{"formula": "diffusion of the O vacancy along the Σ5 (210)[001] symmetric tilt grain boundary in rock-salt MgO", "case": "defect charge state +2", "xc": "DD-PBE0", "remark": "not checked against measurements; no finite-size charge correction", "diffusion barrier along [001] [eV]": 1.37, "diffusion barrier along [1-20] [eV]": 1.62, "lowest-direction migration energy relative to bulk [eV]": -0.85}
{"formula": "ditungsten nitride", "sg": "#141", "case": "W vacancy (V_{W}) diffusion, diffusion of a constituent element", "xc": "r²SCAN", "remark": "not checked against measurements; may be off by 1 eV or more, as the host rearranges round the W vacancy; the host's order may not be its lowest; the ideal crystal is unstable in this method; two searches gave different forms of the vacancy; activation energies built on it missed their lab check", "barrier to long-range 3D migration [eV]": 5.46}
{"formula": "Nb vacancy on Al/Nb-terminated D022 Al3Nb(112)", "case": "unreconstructed surface", "xc": "r²SCAN", "remark": "this method missed its lab check on pure metals' adatoms; a lower path may exist; uses lower magnetic states in which it wasn't relaxed", "diffusion barrier Em along [11-1] [eV]": 5.24, "Arrhenius activation energy for diffusion (formation + migration) in direction [11-1], stoichiometric material at 300 °C [eV]": 5.63}
{"formula": "3C-silicon carbide", "sg": "#216", "case": "migration of the W interstitial, path: the lowest for long-range travel, charge +1", "xc": "PBEsol", "remark": "not checked against measurements", "diffusion barrier [eV]": 1.43, "volume of migration, defined as +∂Em/∂p [Å³]": -2.6, "strain derivative of the migration barrier for biaxial strain in the (001) plane (tensile positive), minimum over orientations [meV/%]": 26, "biaxial strain sensitivity of the activation energy for migration, (001) plane, tension positive, signed maximum over orientations [meV/%]": 88, "min. dE_m/dε over orientations (uniaxial stress ∥ [110], tensile ε > 0) [meV/%]": -2, "maximum strain derivative of the migration barrier over orientations, uniaxial stress along [110] (tensile strain positive) [meV/%]": 62}
{"formula": "scandium trialuminide", "sg": "#221", "case": "Mg diffusion via vacancies, substitutional on the Al site, paired with V_Al", "xc": "r²SCAN", "remark": "not checked against measurements; activation energies built on it missed their lab check", "barrier to long-range 3D migration [eV]": 1.06, "highest transition-state energy among the impurity hops, referenced to the ground-state impurity–vacancy complex [eV]": 0.75}
{"formula": "TaSi2", "sg": "P6222", "case": "Pt migration by the vacancy mechanism, on Si's site, paired with a vacancy of Si", "xc": "PBEsol on r²SCAN geometries", "remark": "not checked against measurements; activation energies built on it missed their lab check", "diffusion barrier along [001] [eV]": 0.88, "upper bound on the migration barrier for three-dimensional diffusion [eV]": 0.89, "highest transition-state energy among the impurity hops, referenced to the ground-state impurity–vacancy complex [eV]": 0.88}
{"formula": "Al monovacancy on the Y termination of C15-type Al2Y(100)", "case": "unreconstructed, termination with the lowest surface energy", "xc": "PBEsol", "remark": "the same calculation in r2SCAN missed its lab check on pure metals' adatoms; its lowest form is Y vacancy plus Y on Al's site; this ideal face wouldn't be stable in equilibrium", "migration barrier Em along the faster of two orthogonal in-plane axes [eV]": 1.22, "activation energy of diffusion, formation plus migration (along the faster of two perpendicular surface axes, stoichiometric crystal at 300 °C) [eV]": 1.62, "migration barrier counted from the lowest metastable state on its path (along the faster of two perpendicular surface axes) [eV]": 0.75, "Em (slower of two perpendicular surface axes) [eV]": 2.26, "activation energy of diffusion, formation plus migration (along the slower of two perpendicular surface axes, stoichiometric crystal at 300 °C) [eV]": 2.67, "migration barrier counted from the lowest metastable state on its path (along the slower of two perpendicular surface axes) [eV]": 1.79}
{"formula": "titanium carbide", "sg": "#225", "case": "Co diffusion via vacancies, substitutional on the Ti site, paired with V_Ti", "xc": "HSE06 on r²SCAN geometries", "remark": "not checked against measurements; an upper bound; a lower path may be missing; a hybrid on so coarse a k-mesh is unreliable in a metal; activation energies built on it missed their lab check", "barrier to long-range 3D migration [eV]": 6.03}
{"formula": "diffusion of the Co vacancy along the coincidence interface of B20 CoSi(001) with bcc Ta(110)", "case": "6:15 coincidence cell, rotation angle 1°, Ta strained by 2.7% and -3.2%", "xc": "RPBE", "remark": "the same calculation in r2SCAN missed its lab check; an idealized interface; not relaxed in its magnetic state; the interface was relaxed in a higher electronic state", "diffusion barrier along [100] [eV]": 2.75, "diffusion barrier along [010] [eV]": 2.75}
{"formula": "hafnium diboride", "sg": "#191", "case": "Hf vacancy (V_{Hf}) diffusion, diffusion of a constituent element", "xc": "RPBE on r²SCAN geometries", "remark": "not checked against measurements; activation energies built on it missed their lab check", "activation energy for migration within the (001) plane [eV]": 6.37, "upper bound on the migration barrier for three-dimensional diffusion [eV]": 8.51}
{"formula": "Au", "sg": "Fm-3m", "case": "Ag migration by the vacancy mechanism, path: the lowest for long-range travel, on Au's site, paired with a vacancy of Au", "xc": "RPBE", "diffusion barrier [eV]": 0.48}
{"formula": "diffusion of the Cu self-interstitial along the metastable form of the Σ5 (310)[001] symmetric tilt grain boundary in θ-CuAl2", "xc": "PBEsol", "remark": "not checked against measurements; metastable, as the host can rebuild around the defect", "diffusion barrier along [001] [eV]": 0.15}
{"formula": "platinum", "case": "vacancy-mediated W diffusion on the Pt sublattice, path: the lowest for long-range travel", "xc": "RPBE", "diffusion barrier [eV]": 2.69}
{"formula": "adatom of iridium on the Ir–Si-terminated (010) facet of IrSi in the MnP structure", "case": "unreconstructed surface", "xc": "r²SCAN", "remark": "this method missed its lab check on pure metals' adatoms; the perfect crystal would probably distort at 0 K; a lower path may exist; may include the magnetism of the slab's underside; uses lower magnetic states in which it wasn't relaxed; this ideal face wouldn't be stable in equilibrium; the crystal distorts easily, so it may depend on the cell", "migration energy perpendicular to [100] [eV]": 2.49}
{"formula": "the Au vacancy on Au-terminated fluorite AuAl2(100)", "case": "ideal cut, lowest-energy termination", "xc": "r²SCAN", "remark": "this method missed its lab check on pure metals' adatoms; its lowest form is 2 × Au vacancy plus Au on Al's site plus Al adatom; a lower path may exist; this ideal face wouldn't be stable in equilibrium", "Em [eV]": 0.85, "Ea of diffusion, formation energy included, stoichiometric crystal at 300 °C [eV]": 1.01, "saddle-point energy relative to the unreconstructed defect [eV]": 0.67}
{"formula": "TiN", "sg": "Fm-3m", "case": "Si migration by the vacancy mechanism, on N's site, paired with a vacancy of N", "xc": "RPBE on r²SCAN geometries", "remark": "not checked against measurements; activation energies built on it missed their lab check", "barrier to long-range 3D migration [eV]": 2.49, "highest transition-state energy among the impurity hops, referenced to the ground-state impurity–vacancy complex [eV]": 2.49}
{"formula": "germanium", "case": "migration of the vanadium interstitial, path: the lowest for long-range travel, charge +2", "xc": "HSE06", "diffusion barrier [eV]": 1.03}
{"formula": "hafnium nitride", "sg": "#225", "case": "migration of the Mo interstitial", "xc": "HSE06 on r²SCAN geometries", "remark": "not checked against measurements; a hybrid on so coarse a k-mesh is unreliable in a metal", "barrier to long-range 3D migration [eV]": 1.62}
{"formula": "niobium nitride", "sg": "#187", "case": "Nb vacancy (V_{Nb}) diffusion, diffusion of a constituent element", "xc": "r²SCAN", "remark": "not checked against measurements; activation energies built on it missed their lab check", "barrier to long-range 3D migration [eV]": 3.14}
{"formula": "Zr", "sg": "P63/mmc", "case": "Ni migration by the interstitial mechanism", "xc": "optB86b-vdW on r²SCAN geometries", "remark": "not checked against measurements; activation energies built on it missed their lab check", "barrier to long-range 3D migration [eV]": 0.28}
{"formula": "niobium diboride", "sg": "#191", "case": "Nb vacancy (V_{Nb}) diffusion, diffusion of a constituent element", "xc": "optB86b-vdW on r²SCAN geometries", "remark": "not checked against measurements; activation energies built on it missed their lab check", "activation energy for migration within the (001) plane [eV]": 5.95, "upper bound on the migration barrier for three-dimensional diffusion [eV]": 8.39}
{"formula": "cobalt disilicide", "sg": "#225", "case": "migration of the Mn interstitial", "xc": "PBEsol on r²SCAN geometries", "remark": "not checked against measurements", "barrier to long-range 3D migration [eV]": 2.99, "solution energy at the highest saddle point, relative to bulk Mn [eV]": 2.24}
{"formula": "monoclinic hafnium oxide", "sg": "#14", "case": "migration of the Zr interstitial, path: the lowest for long-range travel along one line, charge +4", "xc": "PBEsol", "remark": "not checked against measurements", "diffusion barrier [eV]": 2.25}
{"formula": "dinickel silicide", "sg": "#62", "case": "interstitial Ni", "xc": "r²SCAN", "remark": "this method missed its lab check on diffusion in compounds", "Em (∥ a) [eV]": 0.28, "Qa (E_f + Em), stoichiometric crystal at 300 °C [eV]": 3.61, "Em along b [eV]": 0.29, "Qb (formation plus migration), stoichiometric composition at 300 °C [eV]": 3.62, "migration barrier along c [eV]": 0.31, "defect formation energy plus migration barrier along the c axis, stoichiometric crystal at 300 °C [eV]": 3.64}
{"formula": "WC", "sg": "P-6m2", "case": "Mo migration by the interstitial mechanism", "xc": "r²SCAN", "remark": "not checked against measurements", "activation energy for migration within the (001) plane [eV]": 2.10, "upper bound on the migration barrier for three-dimensional diffusion [eV]": 3.55, "solution energy at the highest saddle point, relative to bulk Mo [eV]": 13.51}
{"formula": "copper", "case": "migration of the F interstitial, path: the lowest for long-range travel", "xc": "RPBE", "diffusion barrier [eV]": 0.16}
{"formula": "HZO", "sg": "#7", "case": "migration of the Mg interstitial, an ordered alloy, path: the lowest for long-range travel along one line, charge +2", "xc": "PBEsol", "remark": "not checked against measurements", "diffusion barrier [eV]": 2.32}
{"formula": "α-quartz silica", "case": "migration of the Li interstitial, path: the lowest for long-range travel along one line, charge +1", "xc": "PBEsol", "remark": "not checked against measurements", "diffusion barrier [eV]": 0.12, "volume of migration, defined as +∂Em/∂p [Å³]": -0.5, "∂Em/∂ε_biax in the (001) plane, tensile strain positive [meV/%]": -3, "min. dE_m/dε over orientations (uniaxial stress ∥ [100], tensile ε > 0) [meV/%]": -8, "maximum strain derivative of the migration barrier over orientations, uniaxial stress along [100] (tensile strain positive) [meV/%]": 12}
{"formula": "C54 TiSi2", "sg": "Fddd", "case": "B migration by the interstitial mechanism, path: the lowest for long-range travel along one line", "xc": "PBEsol", "remark": "not checked against measurements", "diffusion barrier [eV]": 1.77, "volume of migration, defined as +∂Em/∂p [Å³]": 4.8, "∂Em/∂ε_biax in the (001) plane, tensile strain positive [meV/%]": -124, "change in migration barrier per unit tensile strain, uniaxial stress along [100] [meV/%]": -44}
{"formula": "isolated Si adatom on C49-phase ZrSi2(001) with mixed Si/Zr termination", "case": "unreconstructed surface", "xc": "PBEsol", "remark": "the same calculation in r2SCAN missed its lab check on pure metals' adatoms; this ideal face wouldn't be stable in equilibrium", "diffusion barrier Em along [100] [eV]": 0.36, "ΔE_mig (∥ [100], relative to lowest metastable state on path) [eV]": 0.12}
{"formula": "rock-salt zirconium nitride", "sg": "#225", "case": "vacancy-mediated Ta diffusion on the Zr sublattice, path: the lowest for long-range travel", "xc": "r²SCAN", "remark": "not checked against measurements", "diffusion barrier [eV]": 4.27}
{"formula": "Ti2AlC", "sg": "#194", "case": "migration of the Cu interstitial", "xc": "RPBE on r²SCAN geometries", "remark": "not checked against measurements", "activation energy for migration within the (001) plane [eV]": 0.56, "upper bound on the migration barrier for three-dimensional diffusion [eV]": 6.45, "solution energy at the highest saddle point, relative to bulk Cu [eV]": 0.91}